First-principles data

| formula | symmetry | method | remark | result |
|---|---|---|---|---|
| MnRh6Sc5 | Immm | DFT (r2SCAN) | - | density 7.71 g/cm³; energy above competing phases 3 meV/atom; cohesive energy 5.65 eV/atom; states at Fermi level 0.23 per eV per atom |
| As2BeGe (116) surface | I-42d | r²SCAN+rVV10 | - | surface energy 1.15 J/m2 |
| BN3Zr4 (100) surface | Pm-3m | RPBE | - | adsorption energy of N by RPBE -0.71 eV |
| GeHf3Ru3Sb2 | P-62m | DFT (r2SCAN) | - | magnetic moment 0.00 μB/atom |
| beta-Cu2HgI4 | I-42m | DFT (r2SCAN) | - | formation energy -0.28 eV/atom |
| O8S2Zr | Pnma | r²SCAN+rVV10 | - | shear modulus 40 GPa; Young's modulus 105 GPa |
| Co2InY2 (010) surface | Cmmm | DFT (r2SCAN) | - | adsorption energy of whole H2 in r2SCAN -0.09 eV |
| Ga3N20O56Pt (111) surface | C2 | r²SCAN+rVV10 | perhaps lowered by a distortion | surface energy 0.21 J/m2 |